Calculated properties

Q: What does r²SCAN+U give for MnBPO4(OH)2 (P3121)?
A: The G-modulus is 42.4 GPa, the Young's modulus of elasticity is 110 GPa, the negative ratio of transverse to axial strain is 0.29, the ρ is 3.03 g/cc, the B is 88.7 GPa and the elastic anisotropy (universal index) is 0.15.

Task: estimate the r²SCAN result for AgB2F8Li (No. 164).
Answer: G-modulus 16.6 GPa, Young's modulus of elasticity 43.7 GPa, negative ratio of transverse to axial strain 0.32, ρ 3.35 g/cc, B 37.7 GPa and elastic anisotropy (universal index) 0.33